Calculated properties

[PET-MAD-S 1.6 (machine-learned potential)] Cs2I4Te in I4/mmm (remark: without LO-TO splitting): maximum zone-center phonon frequency (no LO-TO splitting) = 135 cm⁻¹